Calculated properties

We ran B2GP-PLYP-D3(BJ)//ωB97X-D3(BJ) on the gas-phase ion-pair formation e⁻ + InPhCl2 → InPhCl⁺ + Cl⁻ + e⁻ (remark: not checked against measurements) and found that its thermochemical threshold energy at 0 K is 7.15 eV.
We ran one-shot HSE06 on r²SCAN+rVV10 orbitals and geometries on a freestanding HfO2 membrane with (001) faces and 2 cation layers, derived from the monoclinic P21/c polymorph (2 O per face in a 26 Å² surface unit cell, each replaced with 2 F) (remark: not checked against measurements) and found that its surface energy (mean of both faces, relative to the crystal and free HF and H2O at 0 K) is -0.98 J/m2, its energy relative to the bulk monoclinic (P21/c) phase and free HF and H2O at 0 K is -803.3 meV per cation, its energy change from the bare film (per O replaced by 2 F, taking up HF and giving off H2O, negative if favorable) is -2.335 eV and its change in ionisation energy from the bare film (from the bulk band edge, mean of both faces) is 2.23 eV.